{"compound": "HfMoSi", "space_group": "P-62m", "method": "r2SCAN meta-GGA", "formation energy from the elements [eV atom⁻¹]": -0.66}
{"compound": "Sc2H3", "space_group": "Pm-3m", "method": "r2SCAN meta-GGA", "formation energy from the elements [eV atom⁻¹]": -0.29}
{"compound": "NaBiF4", "space_group": "P4/mmm", "method": "DFT (PBE)", "formation energy from the elements [eV atom⁻¹]": -2.56}
{"compound": "PbThI6", "space_group": "P312", "method": "rev-vdW-DF2", "formation energy from the elements [eV atom⁻¹]": -0.99}
{"compound": "CuScCl4", "space_group": "I41/a", "method": "r2SCAN+D4", "formation energy from the elements [eV atom⁻¹]": -1.75}
{"compound": "SrTa2Cl12", "space_group": "P4/nbm", "method": "r2SCAN+rVV10", "formation energy from the elements [eV atom⁻¹]": -1.88}
{"compound": "ScNbIr2Bi2", "space_group": "I-42d", "method": "r2SCAN+rVV10", "formation energy from the elements [eV atom⁻¹]": -0.58}
{"compound": "BiMgI2", "space_group": "R-3m", "method": "rev-vdW-DF2", "formation energy from the elements [eV atom⁻¹]": -0.78}
{"compound": "RbInO2", "space_group": "R-3m", "method": "r2SCAN+rVV10", "formation energy from the elements [eV atom⁻¹]": -1.81}
{"compound": "RbLiTiO3", "space_group": "Cmcm", "method": "r2SCAN meta-GGA", "formation energy from the elements [eV atom⁻¹]": -2.72}
{"compound": "Na4In2O", "space_group": "Cmmm", "method": "r2SCAN meta-GGA", "formation energy from the elements [eV atom⁻¹]": -0.63}
{"compound": "Zn2H4C(CO3)2", "space_group": "Cm", "method": "r2SCAN meta-GGA", "formation energy from the elements [eV atom⁻¹]": -1.05}
{"compound": "Cs2SiSb2", "space_group": "Ibam", "method": "r2SCAN meta-GGA", "formation energy from the elements [eV atom⁻¹]": -0.46}
{"compound": "Y2MgTe4", "space_group": "P2/m", "method": "r2SCAN+rVV10", "formation energy from the elements [eV atom⁻¹]": -1.45}
{"compound": "Mg2PdZn", "space_group": "Fm-3m", "method": "DFT (PBEsol)", "formation energy from the elements [eV atom⁻¹]": -0.40}
{"compound": "LBO (LiB3O5)", "space_group": "Pna21", "lab value": "formation enthalpy -1113.7 kcal/mol for Li2B6O10 (polycrystal, 298 K, solution calorimetry)", "method": "r2SCAN meta-GGA", "formation energy from the elements [eV atom⁻¹]": -2.59}